First-principles data

| formula | space group | system | theory | formation energy of a pair of neighbouring anti-site defects [eV] |
|---|---|---|---|---|
| LaO6Y3 | Ia-3 | single La ↔ Y site swap, charge: 0 | r2SCAN | -0.14 |
| Ca3Ir4Si4 | I-43m | single Ir ↔ Si site swap, charge: 0 | r2SCAN | 2.91 |
| IrO5V | C2/c | single Ir ↔ V site swap, charge: 0 | r2SCAN | 1.63 |
| AuMg2Sr | Cmcm | single Mg ↔ Sr site swap, charge: 0 | r2SCAN | 1.42 |